Calculated properties

CaLa2O6Pb in R3, no. 146 by hybrid DFT (HSE06) -> theoretical least direct gap 4.15 eV, theoretical band gap with spin-orbit coupling 3.79 eV, theoretical least direct gap with spin-orbit coupling 4.13 eV
PtSn2Sr in Immm, no. 71 by DFT (r2SCAN) -> interband ε2 (0.5 eV) 34, interband ε2 (0.75 eV) 28, interband ε2 (1 eV) 32, interband ε2 (1.25 eV) 26, interband ε2 (1.5 eV) 20, interband ε2 (2 eV) 14